First-principles data

Formula & Symmetry & System & Theory & Remark & Energy of the cheapest swap of two unlike atoms [eV] \\
\hline
SrAuAl$_{4}$Ge$_{2}$ & No. 123 & elements: metals & r²SCAN & - & 1.55 \\
Sr2Ni9Sb & Cmmm & - & r²SCAN & - & 0.08 \\
LaYNi$_{10}$ & No. 47 & - & r²SCAN & - & 0.02 \\
Li$_{2}$SiO$_{3}$ & No. 36 & - & r²SCAN & - & 3.95 \\
YFeB$_{2}$ & No. 62 & - & r²SCAN & another defect is cheaper & 3.02 \\
ordered Mg$_{0.5}$Hg$_{0.5}$Se & No. 122 & elements: metals & HSE06 & - & -0.01 \\
HoGa & No. 63 & - & r²SCAN & another defect is cheaper & 3.63 \\
AcGaN & No. 129 & elements: metals & r²SCAN & - & 2.05 \\
La$_{5}$Ru$_{3}$Ga$_{2}$ & No. 199 & - & r²SCAN & - & 0.98 \\
Y$_{2}$TlTe & No. 63 & - & r2SCAN+rVV10 & - & 0.67 \\
ordered Cd$_{0.2}$Zn$_{0.8}$Se & No. 119 & - & r2SCAN+rVV10 & - & 0.01 \\
Sc$_{3}$AsTe$_{3}$ & No. 221 & elements: metals & r2SCAN+rVV10 & - & 0.61 \\
Fe$_{2}$MnAl & No. 139 & - & r²SCAN & - & 0.11 \\
LaMgPd & No. 189 & - & r²SCAN & - & 1.05 \\
FeCo$_{2}$Al$_{8}$ & No. 71 & - & r²SCAN & - & 0.48 \\
Mn$_{3}$Fe$_{9}$Co & No. 1 & - & r²SCAN & - & -0.26 \\
CdBeSe$_{2}$ & No. 33 & - & r2SCAN+rVV10 & - & 0.67 \\
FeCoSi & No. 164 & elements: metals & r²SCAN & - & -0.03 \\
Cu2CdSnS4 & Pmn21 & - & r²SCAN & - & 0.27 \\
KRh$_{2}$B$_{2}$ & No. 139 & - & r²SCAN & - & 3.65 \\
Fe$_{2}$Pt & No. 141 & - & r²SCAN & - & 0.28 \\
AgSn$_{2}$Te$_{3}$ & No. 71 & - & r2SCAN+rVV10 & - & 0.23 \\
ordered CdTe$_{0.8}$Se$_{0.2}$ & No. 156 & - & r2SCAN+rVV10 & - & 3.57 \\
Mn$_{3}$Co$_{4}$Ge & No. 139 & - & r²SCAN & - & -0.19 \\
C49 HfGe$_{2}$ & - & - & r²SCAN & - & 3.18 \\
Ag$_{2}$CdIn$_{2}$S$_{5}$ & No. 122 & elements: metals & r²SCAN & - & 0.30 \\
Al$_{6}$Ge$_{5}$ & No. 167 & - & r²SCAN & - & 1.08 \\
InAsTe$_{3}$ & No. 160 & elements: metals & r2SCAN+rVV10 & - & -0.40 \\
MnCo$_{5}$Ga$_{4}$ & No. 12 & elements: metals & r²SCAN & - & 0.20 \\
Fe3Zn2 & P-1 & - & r²SCAN & - & -0.03 \\
Fe$_{3}$Rh$_{4}$Ge & No. 123 & - & r²SCAN & - & 0.05 \\
FeCo3 & Pm-3m & - & r²SCAN & - & 0.14 \\